We ran rev-vdW-DF2 on a parallel bilayer of MoSi2N4 in AbBcBbA AbBcBbA stacking (+4% equibiaxial strain, bottom-up stacking notation, uppercase anions) (remark: not checked against measurements) and found that its E − E(AbBcBbA BcCaCcB) is 72.78 meV per unit cell and its van der Waals gap (distance between facing atomic planes) is 3.557 Å.
When a bilayer of MoSiGeN4 (N-Si-N-Mo-N-Ge-N from the bottom) with its upper layer shifted 7/12 of the cell's long diagonal from AbBcBbA AbBcBbA stacking (sites lettered from the bottom, anions in capitals, AbBcBbA BcCaCcB is at 1/3) is calculated with r2SCAN+rVV10 (remark: not checked against measurements), the E − E(AbBcBbA BcCaCcB) is 4.17 meV per unit cell, the van der Waals gap (distance between facing atomic planes) is 2.950 Å and the electrostatic potential offset between vacuum plateaus (top minus bottom) is -1152.7 mV.